First-principles data

gaseous InCl2(OEt), name: dichloro(ethoxo)indium by ωB97X-D3(BJ) → center-to-ligand d_min(In–Cl) 2.285 Å, maximum In–Cl distance (central atom to ligand) 2.300 Å, In-O internuclear distance 1.954 Å, bond angle ∠(Cl–In–Cl) 120 °, ∠Cl–In–O 120 °
gaseous InCl2(NEtMe) by PBE0-D3(BJ) → minimum In-Cl distance from the central atom to a ligand 2.307 Å, max. In-Cl bond length (central atom to ligand) 2.322 Å, interatomic distance between the central indium atom and the nitrogen atom of the ligand 1.989 Å, intrinsic atomic orbital charge on the central In 1.00 e, central-atom In charge from Bader charge analysis 1.61 e
gaseous InCl3(AsH3)⁺, doublet, in loosely held pieces, cation of: (arsine)trichloroindium by ωB97X-D3(BJ) (remark: DFT may falsely share the charge between the ion's pieces) → minimum interatomic separation between In and Cl 2.237 Å, In-As internuclear distance 3.844 Å